Calculated properties

rubidium cobalt trifluoride (#194) by DFT-r2SCAN -> calculated bandgap energy 1.82 eV
Sr$_4$FeIrO$_8$ (#65) by DFT-HSE06 -> calculated bandgap energy 0.92 eV